First-principles data

## surface SiH$_3$N(CH$_3$)$_2$ splitting into N(CH$_3$)$_2$ and SiH$_3$, all adsorbed, on Ni/Si-terminated NiSi(111) precovered with 1.7 CH$_2$CHCH$_2$ per nm², cell cross-section 1.16 nm^2
harmonic transition-state theory on optB88-vdW//rev-vdW-DF2 results
remark: the same calculation in rev-vdW-DF2 missed its lab check on clean surfaces' barriers; an adsorbed state may be short-lived; may be too fast, as any rise to the separated fragments isn't counted
log10 k$_f$(200 °C) in s⁻¹: 11.7
log10 k$_f$(300 °C) in s⁻¹: 11.9
log10 k$_f$(400 °C) in s⁻¹: 12.1

## reaction HI* → H* + I* on Mo(110) precovered with 2.3 (Cp) per nm², cell cross-section 1.75 nm^2
harmonic transition-state theory on RPBE//rev-vdW-DF2 results
remark: the saddle is mainly another motion than the bond's breaking
log10 k$_f$(200 °C) in s⁻¹: 12.2
log10 k$_f$(300 °C) in s⁻¹: 12.4
log10 k$_f$(400 °C) in s⁻¹: 12.4
log10 k$_b$ (s⁻¹ per site, unit coverages) at 300 °C: -8.3

## reaction Rh(CH2CHCHCH2)(Cp)* + O* → Rh(Cp)* + CH2CHCH(CH2)O* on Rh(100)
harmonic transition-state theory on optB88-vdW//rev-vdW-DF2 results
remark: the same calculation in rev-vdW-DF2 missed its lab check on barriers; an adsorbate's ring lies on the surface, and has nearly left its metal; the saddle is only one stage's, and another may be higher; a lower path, on which other bonds change too, may exist; DFT didn't follow the whole path
log10 of the site-normalized forward rate constant in s⁻¹ at unit coverages, 200 °C: -14.5
log10 of the site-normalized forward rate constant in s⁻¹ at unit coverages, 300 °C: -10.0
log10 of the site-normalized forward rate constant in s⁻¹ at unit coverages, 400 °C: -6.8

## the reaction Ru(C6H6)(chd)* → Ru(chd)* + C6H6* on Al-terminated RuAl(100) precovered with 1.2 chd per nm², 1.61 nm² cell, chd: 1,3-cyclohexadiene
harmonic transition-state theory on rev-vdW-DF2 results
remark: this method missed its lab check on clean surfaces' barriers; DFT didn't follow the whole path; may be too fast, as any rise to the separated fragments isn't counted
log10 k$_f$(200 °C) in s⁻¹: -2.2
log10 k$_f$(300 °C) in s⁻¹: 0.2
log10 k$_f$(400 °C) in s⁻¹: 1.9
log10 of the reactive sticking probability at 300 °C, assuming no blocking by the layer: -10.6